First-principles data

DFT-r2SCAN run on cubic Au3TaSe4 in P-43m finished: K0 = 33 GPa
r2SCAN+D3(BJ) run on monoclinic LiH2N in C2/c, nanosheet, layer count 3 finished: hole effective mass (harmonic mean over directions) = 0.986 m_0